DFT results

Au4Cu5Zn (C2/m), (010) surface plane, t_film = 5.8 Å by BLYP → WF 4.34 eV
LuZnSn2 (P4/nmm), (100) surface plane, t_film = 8.5 Å by DFT-PBEsol → WF 3.97 eV
Ta2Mo (C2/m), (100) surface plane, t_film = 4.0 Å by DFT-HSE06 → WF 4.13 eV
W3Te4, (10-11) thin film, ca. 14 Å thick, outermost tellurium exchanged for sulfur by DFT-r2SCAN → WF 4.96 eV